First-principles data

At the r2SCAN ΔSCF on r2SCAN+rVV10 geometries level, a Cl atom (in ClOP; bonded to P) of the adsorbed product of the step O-H* + O-POCl2* → (O)2POCl* + HCl (earlier: POCl3 binds at O-H and loses Cl as HCl) on OH-terminated amorphous SiO2 (4.1 OH nm⁻²) (θ = 0.69 nm⁻²) (remark: not checked against measurements; one small patch, and a learned potential made the glass; the surface is metastable, as it has a lower form; the product may have lower forms) shows a Cl 2p3/2 BE shift (reference: Cl attached to P in POCl3 vapor) of -0.59 eV, an initial-state contribution to the Cl 2p3/2 core-level shift relative to Cl bonded to P in gas-phase POCl3 of -0.13 eV and a final-state contribution to the Cl 2p3/2 core-level shift relative to Cl bonded to P in gas-phase POCl3 of -0.46 eV.

According to RPBE ΔSCF on r2SCAN+rVV10 geometries, a Cl atom (bonded to Mo, and to 2 Cu of the surface) of intact adsorbed MoO2Cl2 on bare Cu(100) (coverage 0.99 per nm²) (remark: not checked against measurements; at best metastable, as a reacted form is lower) has a BE(Cl 2p3/2) + Φ(adsorbate-free surface) − BE(Cl 2p3/2, Cl bonded to Mo in MoO2Cl2 gas) of -3.60 eV.

According to PBEsol ΔSCF on r2SCAN+rVV10 geometries, a Cl atom (in Cl3Si; bonded to Si, and to Zn of the surface) of reacted SiCl4 (split into Cl3Si (on S and Zn) and Cl (on Zn)) on bare zinc-blende ZnS(110) (θ = 0.82 nm⁻²) (remark: not checked against measurements; other products may be lower) has a Cl 2p3/2 BE shift (reference: Cl attached to Si in SiCl4 vapor) of -1.53 eV.

At the RPBE ΔSCF on r2SCAN+rVV10 geometries level, a Cl atom (bonded to 3 Ta of the surface; one of 2 alike) of the adsorbed product of the step WCl4* → WCl3* + Cl* (earlier: WCl5 dissociates at its bond to Cl) on bare Ta(110) (coverage 0.81 per nm²) (remark: not checked against measurements; the product may have lower forms) shows a BE(Cl 2p3/2) + Φ(adsorbate-free surface) − BE(Cl 2p3/2, Cl bonded to H in HCl gas) of -3.01 eV.

At the HSE06 ΔSCF on r2SCAN+rVV10 geometries level, a Cl atom (bonded to 2 In of the surface) of reacted SiCl4 (split into Cl3Si (on O) and Cl (on In)) on clean In2O3(111) (bixbyite, space group Ia-3) (θ = 0.56 nm⁻²) (remark: not checked against measurements; other products may be lower) shows a Cl 2p3/2 BE shift (reference: Cl attached to Si in SiCl4 vapor) of -3.40 eV.

According to HSE06 ΔSCF on r2SCAN+rVV10 geometries, a Cl atom (in Cl2HSi; bonded to Si; one of 2 alike) of reacted SiHCl3 (split into Cl2HSi (on O) and Cl (on Al)) on a-Al2O3 (7.2 F/nm²) (θ = 0.90 nm⁻²) (remark: not checked against measurements; one small patch, and a learned potential made the glass; the surface is metastable, as it has a lower form; other products may be lower) has a Cl 2p3/2 BE shift (reference: Cl attached to Si in SiHCl3 vapor) of -0.46 eV.

According to HSE06 ΔSCF on r2SCAN+rVV10 geometries, a Cl atom (bonded to Hf of the surface; accepting an H bond from O; Cl-surface Hf 2.60 Å) of reacted Si2Cl6 (split into Cl4Si2 (on O) and 2 × Cl (on Hf)) on (-111)-oriented monoclinic HfO2 with a hydroxylated surface holding 2.3 terminal OH, 2.3 bridged OH and 2.3 H2O per square nanometre (θ = 0.76 nm⁻²) (remark: not checked against measurements; other products may be lower) has a Cl 2p3/2 BE shift (reference: Cl attached to Si in Si2Cl6 vapor) of -3.31 eV.

At the HSE06 ΔSCF on r2SCAN+rVV10 geometries level, a Cl atom (bonded to Mo, and to Si of the surface) of intact adsorbed MoO2Cl2 on uncovered (100) face of Si0.5Ge0.5, reconstructed into asymmetric dimers with primitive (2×2) periodicity (θ = 0.82 nm⁻²) (remark: not checked against measurements; one random arrangement of the alloy; at best metastable, as a reacted form is lower; less sure, as electrons probably drifted into a level that the hole pulls down) shows a Cl 2p3/2 BE shift (reference: Cl attached to Mo in MoO2Cl2 vapor) of -2.04 eV.

At the r2SCAN ΔSCF on r2SCAN+rVV10 geometries level, a Cl atom (bonded to Ta, and to Ta of the surface; one of 4 alike) of intact adsorbed TaCl5 on bare cubic TaN(100), distorted (coverage 0.65 per nm²) (remark: not checked against measurements; the thin slab distorts; the surface is metastable, as it has a lower form; the slab is probably too thin, so it may be 0.4 eV off) shows a ΔEB(Cl 2p3/2) + Φ(adsorbate-free surface), relative to the average over 5 Cl bonded to Ta in gaseous TaCl5 of -3.27 eV, an initial-state part of the Cl 2p3/2 shift (relative to Cl bonded to Ta in gaseous TaCl5, a mean over 5 such atoms, after adding the adsorbate-free surface's work function) of -1.24 eV and a final-state (screening) part of the Cl 2p3/2 shift (relative to Cl bonded to Ta in gaseous TaCl5, a mean over 5 such atoms, after adding the adsorbate-free surface's work function) of -2.03 eV.

According to PBEsol ΔSCF on r2SCAN+rVV10 geometries, a Cl atom (in AlCl2; bonded to Al; one of 2 alike) of the adsorbed product of the step O-H* + AlCl3 → O-AlCl2* + HCl on Ge(100)-2×1 surface saturated with H–Ge–Ge–OH dimers, all oriented the same way within a row (θ = 0.78 nm⁻²) (remark: not checked against measurements; the product may have lower forms) has a Cl 2p3/2 BE shift (reference: Cl attached to Al in AlCl3 vapor) of -2.75 eV.

At the PBEsol ΔSCF on r2SCAN+rVV10 geometries level, a Cl atom (bonded to 3 Rh of the surface; one of 2 alike) of reacted MoOCl4 (split into Cl2MoO (on Rh) and 2 × Cl (on Rh)) on uncovered (111) face of rhodium (θ = 1.01 nm⁻²) (remark: not checked against measurements; other products may be lower) shows a BE(Cl 2p3/2) + Φ(adsorbate-free surface) − BE(Cl 2p3/2, Cl bonded to Mo in MoOCl4 gas) of -1.81 eV.

At the r2SCAN ΔSCF on r2SCAN+rVV10 geometries level, a Cl atom (bonded to B) of intact adsorbed BCl3 on AlN(10-10), with one NH2 on each top Al and one H on each top N (coverage 1.08 per nm²) (remark: not checked against measurements) shows a Cl 2p3/2 BE shift (reference: Cl attached to B in BCl3 vapor) of -3.62 eV, an initial-state contribution to the Cl 2p3/2 core-level shift relative to Cl bonded to B in gas-phase BCl3 of -2.48 eV and a final-state contribution to the Cl 2p3/2 core-level shift relative to Cl bonded to B in gas-phase BCl3 of -1.14 eV.

At the HSE06 ΔSCF on r2SCAN+rVV10 geometries level, a Cl atom (in Cl3Mo; bonded to Mo) of reacted MoCl5 (split into Cl3Mo (on Si) and 2 × Cl (on Si)) on unpassivated silicon (100) in the p(2×2) tilted-dimer structure (θ = 0.85 nm⁻²) (remark: not checked against measurements; other products may be lower) shows a Cl 2p3/2 BE shift (reference: Cl attached to H in HCl vapor) of -4.56 eV.

At the PBEsol ΔSCF on r2SCAN+rVV10 geometries level, a Cl atom (bonded to 3 Mo of the surface) of reacted WCl5 (split into Cl4W (on Mo and O) and Cl (on Mo)) on Mo(110), with half a layer of O in threefold hollows (2×1) (coverage 0.89 per nm²) (remark: not checked against measurements; other products may be lower) shows a BE(Cl 2p3/2) + Φ(adsorbate-free surface) − BE(Cl 2p3/2, Cl bonded to H in HCl gas) of -3.23 eV.

According to PBEsol ΔSCF on r2SCAN+rVV10 geometries, a Cl atom (bonded to Mo; Cl-Mo 2.42 Å) of intact adsorbed MoO2Cl2 on clean (110) surface of InP (θ = 0.68 nm⁻²) (remark: not checked against measurements; less sure, as electrons probably drifted into a level that the hole pulls down) has a Cl 2p3/2 BE shift (reference: Cl attached to Mo in MoO2Cl2 vapor) of -3.46 eV.

According to HSE06 ΔSCF on r2SCAN+rVV10 geometries, a Cl atom (bonded to Hf, and to 2 La of the surface) of intact adsorbed HfCl4 on hydroxylated hexagonal La2O3(0001), with 10.0 OH per nm² (coverage 0.83 per nm²) (remark: not checked against measurements; one of several forms of this termination; the surface is metastable, as it has a lower form; a bond of the surface opens; a little less sure, as it converged slowly) has a Cl 2p3/2 BE shift (reference: Cl attached to Hf in HfCl4 vapor) of -3.97 eV.

At the HSE06 ΔSCF on r2SCAN+rVV10 geometries level, a Cl atom (bonded to Si, and to Si of the surface) of intact adsorbed SiH2Cl2 on pristine (10-10) facet of β-phase Si3N4 (θ = 0.76 nm⁻²) (remark: not checked against measurements; at best metastable, as a reacted form is lower) shows a Cl 2p3/2 BE shift (reference: Cl attached to Si in SiH2Cl2 vapor) of 0.39 eV.

According to PBEsol ΔSCF on r2SCAN+rVV10 geometries, a Cl atom (bonded to Ta, and to Co of the surface; one of 2 alike) of intact adsorbed TaCl5 on uncovered (0001) face of cobalt (θ = 1.19 nm⁻²) (remark: not checked against measurements) has a ΔEB(Cl 2p3/2) + Φ(adsorbate-free surface), relative to the average over 5 Cl bonded to Ta in gaseous TaCl5 of -2.03 eV.

According to r2SCAN ΔSCF on r2SCAN+rVV10 geometries, a Cl atom (bonded to Hf) of intact adsorbed HfCl4 on uncovered (111) face of palladium (θ = 0.95 nm⁻²) (remark: not checked against measurements; a charge-transfer final state, so the main line may lie higher) has a BE(Cl 2p3/2) + Φ(adsorbate-free surface) − BE(Cl 2p3/2, Cl bonded to Hf in HfCl4 gas) of -3.11 eV and a Cl 2p3/2 BE shift due to final-state effects, referenced to Cl bound to Hf in HfCl4 vapor (WF of the adsorbate-free surface added to the BE) of -2.06 eV.

At the PBEsol ΔSCF on r2SCAN+rVV10 geometries level, a Cl atom (bonded to Si, and to W of the surface; one of 3 alike) of intact adsorbed SiCl4 on uncovered (110) face of tungsten (θ = 0.88 nm⁻²) (remark: not checked against measurements; at best metastable, as a reacted form is lower) shows a BE(Cl 2p3/2) + Φ(adsorbate-free surface) − BE(Cl 2p3/2, Cl bonded to Si in SiCl4 gas) of -1.17 eV.

According to r2SCAN ΔSCF on r2SCAN+rVV10 geometries, a Cl atom (bonded to Zn of the surface) of reacted AlCl3 (split into AlCl2 (on O and Zn) and Cl (on Zn)) on hydroxylated (0001) surface of wurtzite ZnO with 5.6 bridging OH groups per nm² (θ = 0.92 nm⁻²) (remark: not checked against measurements; the slab has an unscreened polarization field; other products may be lower) has a Cl 2p3/2 BE shift (reference: Cl attached to Al in AlCl3 vapor) of -4.91 eV, an initial-state contribution to the Cl 2p3/2 core-level shift relative to Cl bonded to Al in gas-phase AlCl3 of -2.92 eV and a final-state contribution to the Cl 2p3/2 core-level shift relative to Cl bonded to Al in gas-phase AlCl3 of -1.99 eV.

At the r2SCAN ΔSCF on r2SCAN+rVV10 geometries level, a Cl atom (in Cl5Si2; bonded to Si; accepting an H bond from O) of the adsorbed product of the step O-H* + Si2Cl6 → O-Si(SiCl3)Cl2* + HCl (SiCl3 = trichlorosilyl) on hydroxylated β-Ga2O3(010) surface with 5.8 terminal and 5.8 bridging OH groups per nm² (θ = 0.73 nm⁻²) (remark: not checked against measurements; the product may have lower forms) shows a Cl 2p3/2 BE shift (reference: Cl attached to Si in Si2Cl6 vapor) of -3.11 eV, an initial-state contribution to the Cl 2p3/2 core-level shift relative to Cl bonded to Si in gas-phase Si2Cl6 of -1.85 eV and a final-state contribution to the Cl 2p3/2 core-level shift relative to Cl bonded to Si in gas-phase Si2Cl6 of -1.26 eV.

At the PBEsol ΔSCF on r2SCAN+rVV10 geometries level, a Cl atom (in Cl3Si; bonded to Si; one of 3 alike) of reacted SiCl4 (split into Cl3Si (on C) and Cl (on C)) on clean diamond(100)-(2×1) surface with symmetric dimers (θ = 0.99 nm⁻²) (remark: not checked against measurements; other products may be lower) shows a Cl 2p3/2 BE shift (reference: Cl attached to Si in SiCl4 vapor) of -1.45 eV.

At the HSE06 ΔSCF on r2SCAN+rVV10 geometries level, a Cl atom (bonded to Ta; Cl-Ta 2.32 Å) of intact adsorbed TaCl5 on bare amorphous InGaZnO4 (coverage 0.86 per nm²) (remark: not checked against measurements; one small patch, and a learned potential made the glass; partly dissociated, with a bond stretched by over 18%; a bond of the surface opens) shows a Cl 2p3/2 CLS relative to gas-phase TaCl5 (Cl bonded to Ta, averaged over 5 atoms) of -1.39 eV.